{"compound": "Hf₃Se₂Te₄", "space_group": "P3̄m1", "method": "rev-vdW-DF2", "calculated bandgap energy [eV]": 0.00}
{"compound": "RhZr₂Mg", "space_group": "P4mm", "system": "external pressure of 1.5 GPa", "method": "hybrid DFT (HSE06)", "calculated bandgap energy [eV]": 0.00}
{"compound": "Sr₂Ba₄Te₅S", "space_group": "Cm", "method": "hybrid DFT (HSE06)", "calculated bandgap energy [eV]": 2.33}
{"compound": "CaSrBa₂Se₄", "space_group": "Cmmm", "method": "hybrid DFT (HSE06)", "calculated bandgap energy [eV]": 2.89}
{"compound": "CaYPt2", "space_group": "P4/mmm", "method": "DFT (r2SCAN)", "calculated bandgap energy [eV]": 0.00}
{"compound": "Zn₃CdBe₄Se₈", "space_group": "P3m1", "method": "PBEsol0", "calculated bandgap energy [eV]": 3.13}
{"compound": "Zn₂HgCdS₄", "space_group": "P4̄2m", "method": "evGW0@r2SCAN", "calculated bandgap energy [eV]": 2.04}
{"compound": "La2Pd3NiAl2", "space_group": "P3m1", "method": "hybrid DFT (HSE06)", "calculated bandgap energy [eV]": 0.00}
{"compound": "ScRhCd4", "space_group": "F-43m", "method": "mBEEF", "remark": "doubtful: the gap is so narrow that the bands may be crossed or inverted", "calculated bandgap energy [eV]": 0.09}
{"compound": "CuAu₄", "space_group": "I4/mmm", "method": "hybrid DFT (HSE06)", "calculated bandgap energy [eV]": 0.00}
{"compound": "CaBa₃Se₄", "space_group": "Cmmm", "method": "hybrid DFT (HSE06)", "calculated bandgap energy [eV]": 2.79}
{"compound": "CdSr₂O₃", "space_group": "P3̄m1", "method": "DFT (r2SCAN)", "calculated bandgap energy [eV]": 2.69}